{"compound": "BaIn", "space_group": "Cmcm", "system": "r2SCAN-relaxed structure, c < a < b", "method": "HSE06", "mean Fermi velocity [×10⁵ m/s]": 5.57}
{"compound": "nickel diantimonide (NiSb2)", "space_group": "Pnnm", "system": "r2SCAN-relaxed structure, c < a < b", "method": "r2SCAN", "mean Fermi velocity [×10⁵ m/s]": 7.15}
{"compound": "CaZnSn", "space_group": "P63/mmc", "system": "r2SCAN structure", "method": "PBEsol", "mean Fermi velocity [×10⁵ m/s]": 6.39}
{"compound": "Au5Ca", "space_group": "F-43m", "system": "r2SCAN-relaxed structure", "method": "LAK", "mean Fermi velocity [×10⁵ m/s]": 8.42}
{"compound": "RuSn2", "space_group": "I4/mcm", "system": "r2SCAN-relaxed structure", "method": "LAK", "mean Fermi velocity [×10⁵ m/s]": 7.02}
{"compound": "AgMo6Se8 Chevrel phase", "system": "r2SCAN-relaxed structure", "method": "PBEsol", "mean Fermi velocity [×10⁵ m/s]": 1.66}
{"compound": "YZnSn", "space_group": "P63/mmc", "system": "r2SCAN structure", "method": "r2SCAN", "mean Fermi velocity [×10⁵ m/s]": 5.53}
{"compound": "LiPt", "space_group": "P-6m2", "system": "r2SCAN-relaxed structure", "method": "LAK", "mean Fermi velocity [×10⁵ m/s]": 9.90}
{"compound": "MgNi6Si6", "space_group": "P6/mmm", "system": "r2SCAN-relaxed structure", "method": "LAK", "mean Fermi velocity [×10⁵ m/s]": 5.17}
{"compound": "rock salt lanthanum bismuthide", "system": "r2SCAN-relaxed structure", "method": "r2SCAN", "remark": "without dispersion, so weakly bound layers or chains may lie too far apart; its Fermi surface is small, so slight doping could change this greatly", "mean Fermi velocity [×10⁵ m/s]": 4.05}
{"compound": "L21 Au2InY", "system": "r2SCAN-relaxed structure", "method": "r²SCAN + SOC", "mean Fermi velocity [×10⁵ m/s]": 9.41}
{"compound": "CaPd3O4", "space_group": "Pm-3n", "system": "r2SCAN structure", "method": "LAK", "remark": "it has a gap, or nearly one, in some functional, so may be no metal", "mean Fermi velocity [×10⁵ m/s]": 2.03}